DFT results

* O vacancy in a stack of amorphous HfO2 sandwiched between TaN(001) electrodes, distance to the outermost electrode plane 9.1 Å, interface 1, in am-HfO2, coordination 4 Hf, sheet density 8.0×10¹³ cm⁻²: DFT-HSE06 (remark: one site in one model) stable charge state for EF at the electrode Fermi level 0.00 e, Bader electrons gained by the electrode from the defect -0.01, smallest Hf-Hf separation across the vacancy 3.15 Å